Calculated properties

Task: estimate the r2SCAN on r2SCAN+rVV10 geometries result for a free-standing (011) film of 8 cation layers cut from polar orthorhombic (Pca21) ZrO2 (polar axis c, with 4 H2O taken up on each face per 38 Å² cell) (remark: not checked against measurements; includes the effect of the field from its faces' net charge).
Answer: surface excess energy per unit area relative to the parent crystal and gaseous H₂O at 0 K, averaged over both sides -0.339 J/m² and energy with respect to the bulk monoclinic (P21/c) phase and isolated H₂O at 0 K -50.1 meV per cation